Calculated properties

monoclinic V₂₄Bi₇SbO₇₂ (#5) / r2SCAN meta-GGA / energy of formation: -2.26 eV per atom
orthorhombic InSc₃O₂ (#59) / r2SCAN meta-GGA / bulk modulus: 80 GPa
TiAl3-type TlPd₃, (112) face / r2SCAN meta-GGA / work function: 4.67 eV
Ca7Zr8Ge(BO3)16 (R3) / r2SCAN meta-GGA / density: 3.70 g/cm³ / energy above competing phases: 32 meV/atom / cohesive energy: 6.83 eV/atom